DFT results

DFT-PBEsol run on HgCa [Cmcm, no. 63] finished: lowest q = 0 optical phonon frequency ν_opt (minus sign if imaginary) = 50.67 cm⁻¹
DFT-r2SCAN run on Au₃Ba [R3̄m, no. 166] finished: ρλ along the c-axis = 86.43 10⁻¹⁶ Ω m²
DFT-HSE06 run on PdCu₂Ti [P4/mmm, no. 123] finished: DOS within ~0.4 eV of EF = 0.435 states/eV per atom, spin polarisation near the Fermi level = 28.23 %, maximum site-projected spin moment = 1.259 μ_B
r2SCAN+rVV10 run on AuNi₂W [P4/mmm, no. 123] finished: DOS within ~0.2 eV of EF = 0.571 states/eV per atom, average electron speed at the Fermi level = 4.530 10⁵ m/s, direction-averaged Drude plasma frequency = 5.956 eV, basal-plane Drude plasma energy ħω_p = 6.212 eV, c-axis unscreened plasma energy = 5.407 eV, direction-averaged ρλ = 8.486 10⁻¹⁶ Ω m²